First-principles data

1. In$_2$NAs (P3m1), (10$\bar{1}$0)-plane biaxial strain: -3%: r2SCAN V/N 20.9 Å³/atom
2. HgZnSe$_2$ (P3m1): LDA theoretical E$_{gap}$ 0.00 eV
3. MgAuAgIn (F$\bar{4}$3m): MACE-MPA-0 (machine-learned potential) E$_f$ -0.28 eV atom⁻¹
4. Pt$_5$Zn (Cmmm): HSE06 density of electronic states g(E) within roughly 0.2 eV on either side of the Fermi level 0.618 states/eV per atom
5. TaRhGe (F$\bar{4}$3m): LDA K$_0$ 211 GPa
6. Mg$_2$Si$_2$PSbAs$_2$ (C2), (001)-plane biaxial strain: +1.5%: PBEsol V/N 24.5 Å³/atom
7. Sr$_2$IrH$_5$ (I4mm): GW (G0W0@HSE06) theoretical E$_{gap}$ 1.86 eV
8. InAl6Sb7 (R3m): r2SCAN conduction-band effective mass 0.28 mₑ
9. K$_2$HgSiSe$_4$ (I$\bar{4}$2m): PET-MAD-S 1.6 (machine-learned potential) G$_H$ 11.99 GPa, Young's modulus (Voigt–Reuss–Hill average) 30.71 GPa, stiffness matrix element C11 38.69 GPa, stiffness matrix element C12 13.66 GPa, stiffness matrix element C13 9.45 GPa, stiffness matrix element C33 73.69 GPa
10. Na2AgAuF4 (Pm): PET-MAD-S 1.6 (machine-learned potential) V/N 13.8 Å³/atom
11. In3GaAs3Sb (Pmm2): PBEsol E$_f$ -0.16 eV atom⁻¹
12. Ti$_3$Cu$_4$ (I4/mmm), ε_[001] = +0.5%, uniaxial: r2SCAN mean ε$_{trans}$ -0.172 %